First-principles data

* rhombohedral ScSbLa2O6 [#146]: DFT (PBEsol) calculated smallest direct gap 2.492 eV
* trigonal ordered In0.25Sc0.25Al0.5N [#156], constrained to the InGaAl2N4 lattice: GW (G0W0 from HSE06) calculated smallest direct gap 3.216 eV
* tetragonal ordered RbO4I0.5Br0.5 [#119]: HSEsol calculated smallest direct gap 4.618 eV
* SeO2 [Pmc21], +2% biaxial strain in the (010) plane: DSH calculated smallest direct gap 6.617 eV, median energy of the optical transitions 10.23 eV
* cubic CS2 [#205], +1.6% (001) biaxial strain, out-of-plane dimension fixed: r2SCAN+D3(BJ) calculated smallest direct gap 3.558 eV
* monoclinic ordered KTa0.5Nb0.5O3 [#8], +2% uniaxial deformation along [001]: evGW0@r2SCAN calculated smallest direct gap 4.423 eV
* Rb2PbCd2Se4 [C2/m]: M05 calculated smallest direct gap 3.416 eV, median energy of the optical transitions 6.197 eV
* Hg4STe3 [P-43m], -0.75% biaxial strain in the (001) plane: SOGGA11-X calculated smallest direct gap 1.311 eV
* cubic K2PdF6 [#225]: hybrid DFT (HSE06) calculated smallest direct gap 4.640 eV, shear modulus (Hill average) 9.09 GPa, Young's modulus (Hill average) 23.55 GPa, elastic constant C11 31.68 GPa, elastic constant C12 12.93 GPa, elastic constant C44 8.91 GPa
* triclinic C6H4S4 [#2], external pressure of 1.5 GPa: DSH calculated smallest direct gap 3.420 eV
* Pb2Zr3O8 [C2/m], +1.5% biaxial strain in the (010) plane: DFT (PBEsol) calculated smallest direct gap 3.247 eV
* triclinic C20H20S2 [#2], external pressure of 0.5 GPa: GW (G0W0 from HSE06) calculated smallest direct gap 4.713 eV
* C10F8 [P21/c], +0.8% uniaxial strain along [010]: rev-vdW-DF2 calculated smallest direct gap 2.958 eV
* orthorhombic TiSiO4 [#47], (001) plane strained biaxially by -3%: hybrid DFT (HSE06) calculated smallest direct gap 2.901 eV
* Sb4S2TeSeCl4 [Cm]: M06-SX calculated smallest direct gap 2.374 eV
* orthorhombic ordered CdS0.6Te0.4 [#44], +1.5% (010) biaxial strain, out-of-plane dimension fixed: DFT (PBEsol) calculated smallest direct gap 0.190 eV